DFT results

According to r2SCAN+rVV10, the band of the O-H stretch of hydrogen-bonded OH bonded to Si (one mode per cell) at the reacting site before the step Y-O-H* + HfCl4 → Y-O-HfCl3* + HCl (earlier: YCp3 binds at O-H and loses Cp as CpH, then H2O replaces the grafted group's Cp with OH, releasing CpH (twice)) on OH-terminated α-cristobalite SiO2(101) with 4.9 single Si-OH groups per nm² (1.6 nm² cell) (remark: such values missed their lab check in r2SCAN+rVV10; one OH had gained or lost an atom beforehand, which the equation doesn't show; noisy force constants) has a band position (harmonic approximation) of 3672 cm^-1 and a harmonic frequency with H replaced by D of 2675 cm^-1.